| Compound | Space group | System | Method | Remark | Result | experiment |
|---|---|---|---|---|---|---|
| PtPd5GeSi2(010) | Amm2 | t_film = 11.2 Å | v2-sregTM | - | vacuum work function 4.7 eV | - |
| WSnS3Se | Imm2 | - | MACE-MPA-0 (machine-learned potential) | - | min. optical phonon freq. at Γ (imag. as negative) 40.49 1/cm | - |
| Cu3Au-type VPt3 | - | Nb_Pt, site fraction 1/24 | r2SCAN meta-GGA | - | average DOS within approximately ±0.4 eV of the Fermi level 0.885 states/eV per atom; spin polarisation in the vicinity of the Fermi level 53.79 %; highest spin moment of any atom 1.857 Bohr magnetons | - |
| MgSO4 | F-43m | - | HSE06 hybrid DFT | - | strong optical absorption onset E_onset at 10 μm⁻¹ 9.907 eV; optical reflectance for 589 nm light 2.232 %; n at 589 nm 1.351; extinction coefficient k at 589 nm 0.000; n at 193 nm 1.424; extinction coefficient k at 193 nm 0.000 | MgSO4 (phase not stated): refractive index 1.56 (293 K) |
| Pt2Al3 | P-3m1 | Nb_Al (6-fold site), site fraction 1/18 | AM05 | - | average DOS within approximately ±0.4 eV of the Fermi level 0.277 states/eV per atom | - |
| VB3 | C2/m | - | WC | doubtful: it includes the strain energy of another functional's geometry | enthalpy of formation -0.5 eV atom⁻¹ | - |
| Fe4Pt3Ni7 | P4/mmm | - | v2-sregTM | - | average DOS within approximately ±0.4 eV of the Fermi level 0.947 states/eV per atom; spin polarisation in the vicinity of the Fermi level -52.29 %; highest spin moment of any atom 2.770 Bohr magnetons | - |
| WMoRu5Co | Amm2 | neutral V_Ru (site 1 of 3), simulation box of 32 atoms | HSE06 hybrid DFT | - | average DOS within approximately ±0.4 eV of the Fermi level 0.625 states/eV per atom | - |
| Ga6Al4As5P3Sb2 | C2 | - | r2SCAN meta-GGA | - | volume 23 Å³/atom | - |
| Sc2HfIr9 | P4/mmm | Pt_Ir (site 1 of 4), site fraction 1/18 | HISS | - | average DOS within approximately ±0.4 eV of the Fermi level 0.581 states/eV per atom | - |
| Co3Pd | I4/mmm | (100) surface, 3.6 Å film | TM | - | vacuum work function 4.7 eV | - |
| Mn4FeRu3Ni4Ga4 | P-43m | - | r2SCAN meta-GGA | - | average DOS within approximately ±0.4 eV of the Fermi level 0.515 states/eV per atom; spin polarisation in the vicinity of the Fermi level 62.17 %; highest spin moment of any atom 3.430 Bohr magnetons; atomic orbital magnetic moment (most magnetic element) 0.026 Bohr magnetons; formation energy referenced to the F-43m phases of MnRuNiGa and MnFeNiGa -1.642 meV per atom | - |
| Na2LaSbTeS3 | Pm | - | GGA-PBEsol | - | enthalpy of formation -1.2 eV atom⁻¹ | - |
| SrCa3Ag8Al8 | I4mm | - | BEEF-vdW | doubtful: it includes the strain energy of another functional's geometry | enthalpy of formation -0.2 eV atom⁻¹ | - |
| PbCdSnTe3(010) | Imm2 | t_film = 12.6 Å | GGA-PBEsol | - | average DOS within approximately ±0.2 eV of the Fermi level 0.076 states/eV per atom | - |
| Y2TaNbO8 | P2 | - | GGA-PBEsol | - | volume 12 Å³/atom | - |
| YTi2Ni9 | R-3m | - | GGA-PBEsol | - | enthalpy of formation -0.4 eV atom⁻¹ | - |
| Na2AgCl3 | C2/m | - | DD-RSH-CAM | - | calculated bandgap energy 5.8 eV | - |
| LiMoOsAl | F-43m | - | r2SCAN meta-GGA | - | average DOS within approximately ±0.4 eV of the Fermi level 0.179 states/eV per atom | - |
| HfPtNiIn(110) | F-43m | t_film = 4.5 Å | r2SCAN meta-GGA | - | average DOS within approximately ±0.2 eV of the Fermi level 0.772 states/eV per atom | - |
| RbSbF3Br(010) | P-1 | t_film = 20.4 Å | HISS | - | conduction band minimum below the vacuum level 1.6 eV | - |
| PtTeSe4 | P-1 | nanosheet, 3-layer stack | r²SCAN+D3(BJ) | - | conduction band minimum below the vacuum level 4.7 eV | - |
| LiSnBr3 | R3c | - | evGW0@r²SCAN | - | calculated largest energy gap near the Fermi level 4.834 eV; calculated energy gap between occupied and unoccupied states 4.834 eV | - |
| In4Al3P6Sb | P1 | Se_P (site 1 of 6), site fraction 1/12 | DFT-LDA | doubtful: it includes the strain energy of another functional's geometry | energy of substitution 0.4 eV | - |
| PdTe | - | (11-20) film, about 10 Å thick, with Pt for the outermost Pd | HSE06 hybrid DFT | - | calculated bandgap energy 0.0 eV | - |
| LuSi2NbO8 | I-4 | neutral V_Si (site 2 of 2), simulation box of 48 atoms | r2SCAN meta-GGA | - | net spin magnetic moment per cell 4 Bohr magnetons; highest spin moment of any atom 0.744 Bohr magnetons | - |
| HfNi4Si2 | P42/mnm | Sn_Si, site fraction 1/8 | GAM | - | average DOS within approximately ±0.4 eV of the Fermi level 0.751 states/eV per atom | - |
| Eu2PI(11-20) | R-3m | t_film = 8.5 Å | HISS | - | net magnetic moment μ 3.5 μB per atom | - |
| As2Se5 | Fdd2 | - | HSE06 hybrid DFT | - | calculated largest energy gap near the Fermi level 2.746 eV; calculated energy gap between occupied and unoccupied states 2.746 eV | - |
| Ti3Pt2PdZn2Al | Amm2 | - | MACE-MPA-0 (machine-learned potential) | - | volume 16 Å³/atom | - |
| YNbN2 | Pnma | neutral V_N (next to 3 Nb and 3 Y), 32-atom supercell, referenced to the pure elements | r2SCAN meta-GGA | - | formation energy E_f 3.3 eV | - |
| InGaAsSb(110) | P2221 | t_film = 4.3 Å | HSE06 hybrid DFT | - | calculated bandgap energy 1.8 eV | - |